According to PBE+SOC, purple plague (AuAl2) [Fm-3m] (+0.8% biaxial strain in the (110) plane) has a density of states within about 0.2 eV of the Fermi energy of 0.287 states/eV per atom and a mean carrier speed at the Fermi energy of 10.26 10⁵ m/s. According to DFT (PBEsol), LaCo2B2 [I4/mmm] has a density of states within about 0.2 eV of the Fermi energy of 0.432 states/eV per atom, a free-carrier plasma energy averaged over all directions of 3.922 eV, an in-plane Drude plasma frequency of 3.582 eV, a c-axis unscreened plasma energy of 4.526 eV, a direction-averaged resistivity scaling figure of merit (ρ_0λ) of 13.76 10⁻¹⁶ Ω m² and an in-plane ρ_0 × λ (⊥ c) of 15.97 10⁻¹⁶ Ω m². At the PBE+D3(BJ) level, tetragonal LaAlGe (lanthanum aluminum germanide) [#109] (at 1.5 GPa) (remark: doubtful) shows a density of states within about 0.2 eV of the Fermi energy of 0.170 states/eV per atom. At the DFT (PBE) level, trigonal In2CuAg [#156] shows a density of states within about 0.2 eV of the Fermi energy of 0.348 states/eV per atom. At the LDA (VWN) level, cubic GaPd2Sc [#225] shows a density of states within about 0.2 eV of the Fermi energy of 0.487 states/eV per atom and a mean carrier speed at the Fermi energy of 6.207 10⁵ m/s. At the DFT-LDA level, tetragonal CSi3 [#115] shows a density of states within about 0.2 eV of the Fermi energy of 0.132 states/eV per atom. At the DFT (PBEsol) level, B1 yttrium monoantimonide (in the LaSb lattice) shows a density of states within about 0.2 eV of the Fermi energy of 0.142 states/eV per atom. According to DFT-LDA, cubic GaNi2Zr [#225] (in the TiNi2Ga lattice) has a density of states within about 0.2 eV of the Fermi energy of 0.721 states/eV per atom, a mean carrier speed at the Fermi energy of 3.493 10⁵ m/s, an isotropic shear modulus μ (Hill approximation) of 58.41 GPa, a Hill Young's modulus E_H of 164.4 GPa, a single-crystal elastic constant C11 of 358.6 GPa and a single-crystal elastic constant C12 of 265.8 GPa. At the r2SCAN meta-GGA level, B11 AgZr shows a density of states within about 0.2 eV of the Fermi energy of 0.542 states/eV per atom and a mean carrier speed at the Fermi energy of 5.065 10⁵ m/s. At the r2SCAN meta-GGA level, L12 Cu3Pd shows a density of states within about 0.2 eV of the Fermi energy of 0.360 states/eV per atom, a free-carrier plasma energy averaged over all directions of 7.199 eV and a direction-averaged resistivity scaling figure of merit (ρ_0λ) of 8.026 10⁻¹⁶ Ω m². According to r2SCAN meta-GGA, hexagonal PtNb [#194] has a density of states within about 0.2 eV of the Fermi energy of 0.909 states/eV per atom, a mean carrier speed at the Fermi energy of 3.826 10⁵ m/s, a free-carrier plasma energy averaged over all directions of 4.752 eV, an in-plane Drude plasma frequency of 4.758 eV, a c-axis unscreened plasma energy of 4.742 eV and a direction-averaged resistivity scaling figure of merit (ρ_0λ) of 9.431 10⁻¹⁶ Ω m². According to r2SCAN meta-GGA, trigonal MoRu [#164] (in the RuIr lattice) has a density of states within about 0.2 eV of the Fermi energy of 0.826 states/eV per atom, a mean carrier speed at the Fermi energy of 4.728 10⁵ m/s, a free-carrier plasma energy averaged over all directions of 6.984 eV, an in-plane Drude plasma frequency of 7.600 eV, a c-axis unscreened plasma energy of 5.554 eV and a direction-averaged resistivity scaling figure of merit (ρ_0λ) of 6.067 10⁻¹⁶ Ω m².